PBEsol on rescaled r2SCAN geometries run on dinickel silicide (Pnma), chlorine trapped by the silicon vacancy (remark: not checked against measurements; the small cell strains the interstitial, raising its energy) finished: log₁₀ cv for 50% Cl trapping at 100 °C (cv in vacancies per host atom) = -60.1, log₁₀ cv for 50% Cl trapping at 400 °C (cv in vacancies per host atom) = -33.7, log₁₀ cv for 50% Cl trapping at 800 °C (cv in vacancies per host atom) = -21.5
PBEsol on rescaled r2SCAN geometries run on niobium nitride Nb4N3 (I4/mmm), chlorine trapped by the niobium vacancy, lowest in energy of the symmetry-distinct Nb sites (remark: not checked against measurements) finished: log₁₀ cv for 50% Cl trapping at 100 °C (cv in vacancies per host atom) = -37.1, log₁₀ cv for 50% Cl trapping at 400 °C (cv in vacancies per host atom) = -21.0, log₁₀ cv for 50% Cl trapping at 800 °C (cv in vacancies per host atom) = -13.6
r²SCAN run on CNTi2 (I41/amd), chlorine trapped by the titanium vacancy (remark: not checked against measurements; the lowest interstitial has a host atom off its site, which may take a high barrier to reach; in the undisturbed crystal it would dissolve less, bind to vacancies much more strongly and perhaps move faster; the small cell strains the interstitial, raising its energy) finished: log₁₀ cv for 50% Cl trapping at 100 °C (cv in vacancies per host atom) = -76.1, log₁₀ cv for 50% Cl trapping at 400 °C (cv in vacancies per host atom) = -42.2, log₁₀ cv for 50% Cl trapping at 800 °C (cv in vacancies per host atom) = -26.4